ScCrO₄ (space group Cmcm, no. 63), molybdenum substituting for chromium, 1 in 6 by r2SCAN => a-axis lattice constant 5.678 Å, unit cell dimension b 8.400 Å, c 6.547 Å, mean distance between the dopant and its 4 nearest neighbours 1.767 Å, relative change in volume per atom 0.697 %
At₂Br, iodine substituting for bromine in a sheet, 1 in 12 by r2SCAN (remark: doubtful: two programs disagree under PBEsol) => a-axis lattice constant 4.734 Å
Nb₂Mn₃Ge (space group P6₃/mmc, no. 194) by r2SCAN => a-axis lattice constant 4.925 Å, c 8.021 Å
CdGaSbSe (space group R3m, no. 160) by HSE06 => a-axis lattice constant 4.337 Å, c 21.35 Å, calculated density 5.485 g/cm3, avg. NN distance rNN 2.570 Å, minimum distance between any two atoms 2.471 Å
VNi₂Al (space group P4/mmm, no. 123) by r2SCAN => a-axis lattice constant 2.649 Å, c 6.671 Å
Zr3NbPd2 (space group P4/mmm) by r2SCAN => a-axis lattice constant 3.398 Å, c 9.924 Å, calculated density 8.395 g/cm3, avg. NN distance rNN 2.893 Å, minimum distance between any two atoms 2.858 Å
ScZrSi (space group P31m, no. 157), aluminum substituting for silicon (next to 6 Sc and 3 Zr), 1 in 18 by r2SCAN => a-axis lattice constant 7.375 Å, c 3.769 Å, mean distance between the dopant and its 9 nearest neighbours 2.832 Å, relative change in volume per atom 0.478 %
CsCl-type cobalt monosilicide by PBEsol => a-axis lattice constant 2.752 Å
Ag₂ZnGeTe₄ (space group I-4, no. 82), silicon substituting for germanium, 1 in 4 by r2SCAN => a-axis lattice constant 6.356 Å, c 12.03 Å, mean distance between the dopant and its 4 nearest neighbours 2.546 Å, relative change in volume per atom -0.527 %
EuCu₃Mn₄O₁₂ (space group Im-3, no. 204), vanadium substituting for manganese, 1 in 8 by PBEsol (remark: not the ground state) => a-axis lattice constant 7.195 Å, mean distance between the dopant and its 6 nearest neighbours 1.900 Å, relative change in volume per atom 0.359 %
layered LiRhO₂, cadmium substituting for lithium, 1 in 13 by r2SCAN => a-axis lattice constant 3.061 Å, c 14.33 Å, mean distance between the dopant and its 6 nearest neighbours 2.265 Å, relative change in volume per atom 3.118 %
Co4GaSe8 (space group I-4m2), Te substituting for Se (4-fold site), 1 in 16 by r2SCAN => a-axis lattice constant 7.148 Å, c 10.13 Å, mean distance between the dopant and its 4 nearest neighbours 2.551 Å, relative change in volume per atom 1.996 %
PbCd₅S₃Se₃ (space group Cm, no. 8) by r2SCAN => a-axis lattice constant 15.55 Å, unit cell dimension b 4.307 Å, c 10.39 Å
DyAgCu₄ (space group I-4m2, no. 119) by PBEsol => a-axis lattice constant 4.969 Å, c 7.035 Å, calculated density 10.03 g/cm3, avg. NN distance rNN 2.616 Å, avg. distance from Cu to its 6 NNs 2.485 Å
MnBiS₂ (space group C2/m, no. 12) by PBEsol => a-axis lattice constant 5.800 Å, unit cell dimension b 3.349 Å, c 8.360 Å, calculated density 6.897 g/cm3, avg. NN distance rNN 2.430 Å, avg. distance from Mn to its 6 NNs 2.300 Å
PbSnSeTe (space group Pmm2, no. 25) by r2SCAN => a-axis lattice constant 4.417 Å, unit cell dimension b 6.312 Å, c 9.023 Å